Computed values

D022 hafnium trialuminide (space group #139)
functional: optB88-vdW
lowest optical phonon at the zone centre (negative if imaginary): 122.4 cm⁻¹

Cu<sub>4</sub>SO<sub>3</sub> (space group #121)
functional: RPA@r²SCAN
formation energy: -0.48 eV per atom

ordered Mg<sub>0.8</sub>Cd<sub>0.2</sub>O (space group #87)
functional: r2SCAN
lowest optical phonon at the zone centre (negative if imaginary): 172.2 cm⁻¹
mean lattice thermal conductivity at 300 K: 9.084 W/(m K)
lattice thermal conductivity across the c axis at 300 K: 8.644 W/(m K)
lattice thermal conductivity along the c axis at 300 K: 9.965 W/(m K)
mean lattice thermal conductivity at 300 K with a single isotope of each element: 9.249 W/(m K)

GeSnS<sub>3</sub>Te (space group #156)
functional: rVV10
lowest optical phonon at the zone centre (negative if imaginary): 25.85 cm⁻¹

LN-type zinc metastannate
functional: BLYP
calculated smallest direct gap: 0.915 eV
experimental value: band gap 3.4 eV

NbTa<sub>2</sub>Mo<sub>5</sub> (space group #139)
functional: PBEsol+DMFT
largest lasting moment of a d shell in the paramagnet: 0.081 μB
largest instantaneous moment of a d shell: 1.760 μB
mass enhancement of the quasiparticles: 1.078

HfIr<sub>7</sub> (space group #225)
functional: GFN1-xTB (tight binding)
volume: 16.3 Å³ per atom

RuNi<sub>2</sub>Zn<sub>3</sub> (space group #123)
functional: r2SCAN
formation energy: -0.12 eV per atom

Hg4Zn2S3Se3 (space group P3m1)
functional: MACE-MPA-0 (machine-learned potential)
bulk modulus: 46 GPa

Ca<sub>3</sub>InO (space group #221)
functional: HSE06
density of states within about 0.2 eV of the Fermi level: 0.369 states/eV per atom

Ba<sub>2</sub>InPO<sub>6</sub> (space group #225)
functional: DD-r²SCANH
calculated smallest direct gap: 3.256 eV

Pt<sub>5</sub>Tl (space group #65)
functional: PET-OMat-S (machine-learned potential)
formation energy: 0.01 eV per atom

calcium peroxide (space group #71)
functional: HSE06
volume: 12.8 Å³ per atom

Cs<sub>2</sub>HgClBr<sub>3</sub> (space group #71), biaxial ε<sub>∥</sub> = -1%, (100) plane
functional: LDA
energy relative to the unstrained cell: 1.076 meV/atom
mean in-plane stress, positive in tension: -0.495 GPa

LaTi<sub>5</sub>Al<sub>4</sub> (space group #123)
functional: HISS
calculated band gap: 0.00 eV

Cd6TeS5 (space group Cm)
functional: PET-OMat-S+D3(BJ) (machine-learned potential)
remark: without LO-TO splitting
highest zone-center phonon: 310 cm⁻¹